Simulation summary

Calculations on a sheet of Sc2SeTe2 with PBEsol yield an E_vac − E_VBM of 5.13 eV.
Calculations on a nanosheet of palladium selenite (PdSeO₃) (under an in-plane biaxial strain of +3%) with HSE06 yield an E_vac − E_VBM of 6.72 eV.
With RPBE+SOC, we obtain for a nanosheet of Mo₂S₆W (under an in-plane biaxial strain of +1.2%) an E_vac − E_VBM of 5.72 eV.
Calculations on a nanosheet of tin(IV) sulfide (SnS₂) with r²SCAN yield an E_vac − E_VBM of 7.13 eV.
With r2SCAN+rVV10, we obtain for a nanosheet of SSeZr an E_vac − E_VBM of 6.21 eV.
Calculations on a sheet of Bi3SbTe6 (+1.2% uniaxial strain along a shortest lattice vector) with revPBE+D3(BJ) yield an E_vac − E_VBM of 5.08 eV.
Calculations on a nanosheet of gallium(II) sulfide (GaS) with PBE+D3 yield an E_vac − E_VBM of 6.30 eV.
With PBE, we obtain for a nanosheet of Pb₂SSe (remark: doubtful) an E_vac − E_VBM of 4.57 eV.
Calculations on a nanosheet of gallium(II) telluride (GaTe) with LDA yield an E_vac − E_VBM of 5.52 eV.
Calculations on a nanosheet of molybdenum disulphide (MoS₂) (under an in-plane biaxial strain of +4%) with LAK yield an E_vac − E_VBM of 5.89 eV.
Calculations on a nanosheet of Hf₂S₆Ti with rev-vdW-DF2 yield an E_vac − E_VBM of 6.27 eV.
With PBE, we obtain for a nanosheet of GePb₃Se₄ (remark: doubtful) an E_vac − E_VBM of 3.78 eV.
With PBE, we obtain for a nanosheet of Sb₂Se₂Te (under an in-plane biaxial strain of +3%) (remark: doubtful) an E_vac − E_VBM of 5.71 eV.
With LDA, we obtain for a nanosheet of GeSb₂SeTe₃ (remark: doubtful) an E_vac − E_VBM of 5.84 eV.
Calculations on a nanosheet of PtS₄Sn (lattice parameters set to SnPtSe₄ values) with r²SCAN yield an E_vac − E_VBM of 6.63 eV.
Calculations on a nanosheet of Mo₂S₃Se (under an in-plane biaxial strain of +1%) with PBEsol (remark: doubtful) yield an E_vac − E_VBM of 5.99 eV.
With PBEsol, we obtain for a sheet of GaSe (+1.5% uniaxial strain along a shortest lattice vector) an E_vac − E_VBM of 5.85 eV.
Calculations on a sheet of Sn2S3Se with rSCAN (remark: doubtful: the cells may differ in a second way, such as a distortion that only some of them made, so their differences needn't come from the stated change) yield an E_vac − E_VBM of 6.86 eV.
Calculations on a nanosheet of Br₄HgZn with HSEsol yield an E_vac − E_VBM of 7.58 eV.
With HSE06, we obtain for a nanosheet of SSeSn (under an in-plane biaxial strain of -0.8%) (remark: doubtful) an E_vac − E_VBM of 6.72 eV.
Calculations on a sheet of Hf4Se3S5 (+1.2% biaxial strain in its plane) with HSE06@PBE yield an E_vac − E_VBM of 6.43 eV.
With PBE, we obtain for a sheet of Ge5SiP6 (+2.4% biaxial strain in its plane) an E_vac − E_VBM of 5.86 eV.
With PBEsol, we obtain for a nanosheet of aluminium iodide (AlI₃) an E_vac − E_VBM of 6.20 eV.
Calculations on a nanosheet of FIPb (under an in-plane biaxial strain of -1.5%) with r²SCAN yield an E_vac − E_VBM of 6.80 eV.